First-principles data

clean Al(111) surface after uptake of 7.3 N atoms/nm², reaction 1/2 N2(g) → N(surface), lateral cell area of 0.83 nm² by RPBE//r2SCAN+rVV10 (remark: r2SCAN+rVV10 missed its lab check; a rebuilt layer, which a real surface needn't reach) → integral reaction energy at this coverage, averaged from zero coverage -1.09 eV, mean differential reaction energy over the coverage step from 4.8 per nm² to this coverage -1.31 eV
clean Cu(111) surface after uptake of 1.5 F atoms/nm², reaction HF(g) → F(surface) + 1/2 H2(g), lateral cell area of 0.66 nm² by RPBE//r2SCAN+rVV10 (remark: r2SCAN+rVV10 missed its lab check) → integral reaction energy at this coverage, averaged from zero coverage 0.27 eV
mixed Cl/F-terminated Si(100)-(2×1), made from the one-Cl-per-dimer-atom surface by replacing 6.8 Cl per nm² with F, reaction Cl(surface) + HF(g) → F(surface) + HCl(g), lateral cell area of 1.18 nm² by RPBE//r2SCAN+rVV10 (remark: r2SCAN+rVV10 missed its lab check on metals) → integral reaction energy at this coverage, averaged from zero coverage -0.23 eV, mean differential reaction energy over the coverage step from 5.1 per nm² to this coverage -0.18 eV
hydroxylated α-Al2O3(0001), with 15.3 bridging OH per nm², after replacing 5.1 OH per nm² by F, reaction OH(surface) + HF(g) → F(surface) + H2O(g), 1.37 nm² cell by HSE06//r2SCAN+rVV10 (remark: not checked against measurements) → integral reaction energy at this coverage, averaged from zero coverage -0.72 eV, mean differential reaction energy over the coverage step from 0.7 per nm² to this coverage -0.71 eV
β-Si3N4(0001) with 6.0 OH and 6.0 NH per nm², after replacing 4.0 OH per nm² by F, reaction OH(surface) + 1/2 F2(g) → F(surface) + 1/2 O2(g) + 1/2 H2(g), 1.50 nm² cell by RPBE//r2SCAN+rVV10 (remark: not checked against measurements; the starting surface has a lower form) → integral reaction energy at this coverage, averaged from zero coverage -0.81 eV
pristine AlN(10-10) after adsorption of 1.1 HBr/nm², reaction HBr(g) → HBr(surface, split or whole), lateral cell area of 0.93 nm² by rev-vdW-DF2//r2SCAN+rVV10 (remark: not checked against measurements) → integral reaction energy at this coverage, averaged from zero coverage -3.24 eV
initially bare anatase TiO2(101), after adsorbing 5.2 HCl per nm², reaction HCl(g) → HCl(surface, split or whole), 1.16 nm² cell by rev-vdW-DF2//r2SCAN+rVV10 (remark: not checked against measurements) → integral reaction energy at this coverage, averaged from zero coverage -1.07 eV, mean differential reaction energy over the coverage step from 3.4 per nm² to this coverage -1.17 eV
rearranged configuration of clean monoclinic HfO2(001) after HF adsorption at 11.4 molecules/nm², reaction HF(g) → HF(surface, split or whole), lateral cell area of 1.05 nm² by HSE06//r2SCAN+rVV10 (remark: not checked against measurements; a rebuilt layer, which a real surface needn't reach) → integral reaction energy at this coverage, averaged from zero coverage -1.49 eV, mean differential reaction energy over the coverage step from 8.5 per nm² to this coverage -0.94 eV